Simulation summary

Within PBEsol, the (1 0 0) face of Al2ZnCu2 (Pmmn) (4.1 Å film) is found to have a γ_surf of 1.4 J m⁻².
Within PBEsol, the (0 0 1) face of Y2Ge3 (Immm) (12.5 Å film) is found to have a γ_surf of 1.9 J m⁻².
Within PBEsol, the (0 0 1) face of NiRu2 (Cmcm) (8.4 Å film) is found to have a γ_surf of 2.7 J m⁻².
Within PBEsol, the (0 1 0) face of RuW2Se4 (P-1) (13.2 Å film) is found to have a γ_surf of 0.4 J m⁻².
Within HISS, the (11-20) face of CuPtBa2 (R3m) (8.9 Å film) (remark: doubtful: it includes the strain energy of another functional's geometry) is found to have a γ_surf of 0.5 J m⁻².
The (11-20) face of Hf6CN2 (P-31m) (8.3 Å film) was studied in r2SCAN, where its γ_surf equals 2.7 J m⁻².
Within HSE06, the (1 0 0) face of ZnCuMg6 (I4/mmm) (8.8 Å film) (remark: doubtful: it includes the strain energy of another functional's geometry) is found to have a γ_surf of 0.8 J m⁻².
Within PBEsol, the (0 0 1) face of RuTl2Cl2Br4 (C2/m) (5.8 Å film) is found to have a γ_surf of 0.1 J m⁻².
The (0 1 0) face of Ba2SbSnP (P2_1/m) (4.6 Å film) was studied in PET-OMat-S (machine-learned potential), where its γ_surf equals 0.4 J m⁻².
Within mBEEF, the (010) surface of InAlS2 (Ima2) (9.0 Å film) (remark: doubtful: it includes the strain energy of another functional's geometry) is found to have a γ_surf of 0.2 J m⁻².
The (11-20) face of InCa3O (P6_3/mmc) (13.7 Å film) was studied in MACE-MPA-0 (machine-learned potential), where its γ_surf equals 0.7 J m⁻².
The (10-11) face of Ta10Ge7 (P-31m) (8.4 Å film) was studied in optB88-vdW (remark: doubtful: it includes the strain energy of another functional's geometry), where its γ_surf equals 1.8 J m⁻².
The (11-20) surface of TiCuAl (P-6m2) (8.4 Å film) was studied in HSEsol (remark: doubtful: it includes the strain energy of another functional's geometry), where its γ_surf equals 2.1 J m⁻².
The (100) surface of Pt5Cu4 (I4/mmm) (16.1 Å film) was studied in MEAM (force field), where its γ_surf equals 1.7 J m⁻².
Within MACE-MPA-0+D3(BJ) (machine-learned potential), the (1 1 0) face of Al2GaP3 (C222_1) (10.4 Å film) is found to have a γ_surf of 1.8 J m⁻².
Within TM, the (1 0 0) face of TiZrAs2Te2 (Imm2) (3.6 Å film) (remark: doubtful: it includes the strain energy of another functional's geometry) is found to have a γ_surf of 0.9 J m⁻².
Within LDA, the (1 0 0) face of scandium(III) sulfide (Fddd) (3.7 Å film) (remark: doubtful: it includes the strain energy of another functional's geometry) is found to have a γ_surf of 1.0 J m⁻².
The (1 0 0) face of In7Pd2Ca (I4/mmm) (9.2 Å film) was studied in PBEsol, where its γ_surf equals 0.8 J m⁻².
Within HSE12s, the (1 0 0) face of Al4CuNiRu2 (I4mm) (10.0 Å film) (remark: doubtful: it includes the strain energy of another functional's geometry) is found to have a γ_surf of 2.2 J m⁻².
The (1 1 0) face of lanthanum disilicate (C2/m) (5.7 Å film) was studied in PBEsol, where its γ_surf equals 0.9 J m⁻².
The (0001) face of SnPt3 (P6_3/mmc) (9.2 Å film) was studied in PET-MAD-S 1.6 (machine-learned potential), where its γ_surf equals 1.4 J m⁻².
Within r2SCAN+SOC, the (1 1 0) face of Rh3Ir (Pmmm) (10.9 Å film) is found to have a γ_surf of 2.3 J m⁻².
Within LDA, the (0001) face of PdPt3 (P6_3/mmc) (9.3 Å film) (remark: doubtful: it includes the strain energy of another functional's geometry) is found to have a γ_surf of 1.8 J m⁻².
Within WC, the (001) surface of Ru2O5 (C2/m) (9.7 Å film) is found to have a γ_surf of 0.9 J m⁻².
The (1 0 0) face of KGeF3 (P2_1/m) (13.5 Å film) was studied in PBEsol, where its γ_surf equals 0.1 J m⁻².
Within r2SCAN, the (1 1 0) face of Au2Ni (I4/mmm) (8.0 Å film) (remark: doubtful: it includes the strain energy of another functional's geometry) is found to have a γ_surf of 1.4 J m⁻².
Within PBEsol, the (1 0 0) face of trimanganese silicide (Pmmn) (10.2 Å film) (remark: doubtful) is found to have a γ_surf of 2.3 J m⁻².
The (3 1 1) face of Rh3Ru (Pm-3m) (9.1 Å film) was studied in r2SCAN+SOC (remark: doubtful: it includes the strain energy of another functional's geometry), where its γ_surf equals 2.8 J m⁻².
Within HSE06, the (11-20) face of CaSb (R3m) (7.2 Å film) (remark: doubtful: it includes the strain energy of another functional's geometry) is found to have a γ_surf of 0.7 J m⁻².
The (1 0 0) face of Hg2CdSeO6 (P-1) (11.9 Å film) was studied in r2SCAN+rVV10, where its γ_surf equals 0.9 J m⁻².
Within vdW-DF3-opt2, the (11-20) face of AlIn2ScN4 (R3m) (6.3 Å film) (remark: doubtful: it includes the strain energy of another functional's geometry) is found to have a γ_surf of 2.0 J m⁻².
The (100) surface of Fe2PtNi (I-4m2) (7.3 Å film) was studied in PET-OMat-S (machine-learned potential), where its γ_surf equals 2.2 J m⁻².